{"formula": "WMoO6", "sg": "P4mm, no. 99", "xc": "GGA-PBE", "lattice constant a [Å]": 5.314, "c-axis lattice parameter [Å]": 4.106}
{"formula": "NaInSe2", "sg": "R-3m", "xc": "vdW-DF", "remark": "doubtful: it includes the strain energy of another functional's geometry", "formation energy from the elements [eV/atom]": -0.8}
{"formula": "Co2NiSi6(100) surface", "sg": "I4/mmm, no. 139", "case": "7.6 Å thin film", "xc": "GGA-PBE", "average DOS within approximately ±0.2 eV of the Fermi level [states/eV per atom]": 0.522}
{"formula": "γ-stannous fluoride", "sg": "P41212, no. 92", "xc": "HSE", "calculated band gap [eV]": 4.1}
{"formula": "Al9In3S14", "sg": "Pm", "xc": "optB88-vdW", "remark": "doubtful: it includes the strain energy of another functional's geometry", "formation energy from the elements [eV/atom]": -1.0}
{"formula": "Ba2TiNbO6", "sg": "P4/mmm, no. 123", "case": "La_Ba, 1/6 substitution", "xc": "GGA-PBE", "energy of substitution [eV]": -0.4}
{"formula": "ScLaBiFeO6", "sg": "R3, no. 146", "xc": "AM05+U", "remark": "not the ground state; doubtful", "effective mass of electrons [m_0]": 2.41}
{"formula": "TiNbMo2", "sg": "C2/m, no. 12", "case": "C_i^{0}, relative to the pure elements, supercell of 32 atoms", "xc": "PET-OMat-S (machine-learned potential)", "formation energy E_f [eV]": -0.3}
{"formula": "3R-CaSi2", "sg": "R-3m", "case": "(10-11) surface, 19.4 Å film", "xc": "r²SCAN", "average DOS within approximately ±0.2 eV of the Fermi level [states/eV per atom]": 0.309}
{"formula": "CdHgMgTe3", "sg": "Imm2, no. 44", "xc": "MACE-MPA-0 (machine-learned potential)", "average volume per atom [Å³/atom]": 36}
{"formula": "CaPbF4(010) surface", "sg": "P21/m, no. 11", "case": "7.5 Å thin film", "xc": "GGA-PBE", "CBM depth below vacuum [eV]": 1.9}
{"formula": "Ru2IrAg", "sg": "Pmmm, no. 47", "xc": "GGA-PBE", "average DOS within approximately ±0.2 eV of the Fermi level [states/eV per atom]": 1.176, "⟨v_F⟩ [10⁵ m/s]": 3.265, "arithmetic mean of the Voigt and Reuss shear moduli [GPa]": 114.3, "Hill-averaged Young's modulus [GPa]": 289.0, "Poisson's ratio from the Hill-averaged bulk and shear moduli": 0.265, "polycrystalline P-wave velocity [km s⁻¹]": 5.055}
{"formula": "BiInSe3", "case": "V_In^{0} in a sheet, relative to the pure elements, supercell of 20 atoms", "xc": "GGA-PBE", "formation energy E_f [eV]": 3.7}
{"formula": "θ-Al2O3", "sg": "C2/m", "case": "(100) surface, 17.4 Å film", "lab value": "Al2O3 (phase not stated): electron affinity = 1.92 eV", "xc": "PBE+D3(BJ)", "CBM depth below vacuum [eV]": 2.5}
{"formula": "SbVSe4", "sg": "P2/m, no. 10", "case": "two-dimensional crystal, thickness 1 layer", "xc": "GGA-PBE", "vacuum work function [eV]": 5.3}
{"formula": "MgZn5O6(10-10) surface", "sg": "P31m, no. 157", "case": "14.8 Å thin film", "xc": "HSE06@PBE", "calculated minimum direct band gap [eV]": 3.050}